ZrS3 (P21/m, no. 11) was studied in PBE+D3(BJ), where its average Zr-site bond length (8 nearest neighbors) equals 2.625 Å.